Crystal, Symmetry, Case, Functional, Calculated band gap [eV]
Ag2Ga2SSe3, C2, -0.8% biaxial strain in the (001) plane, GLLB-SC, 1.4
ordered Sn0.125Ge0.625Si0.25, "Pmm2, #25", -, GGA-PBEsol, 0.0